DFT results

Mg12Se2S21 [P3] / DFT (PBEsol) / mass per unit volume: 2.80 g/cm³ / energy above the convex hull of competing phases: 49 meV/atom